Ti5Si3 in P63/mcm, vacancy-mediated zirconium diffusion, Ti-site substitutional–vacancy pair, vacancy also on the Ti site
functional: r2SCAN meta-GGA
remark: a structure wasn't relaxed in its final electronic state
magnetic moment of Zr at the transition state: 0 μB
saddle-point relaxation volume: 8.9 Å3
shortest Zr-Si interatomic distance at the saddle point: 2.61 Å
shortest Zr-Ti interatomic distance at the saddle point: 3.08 Å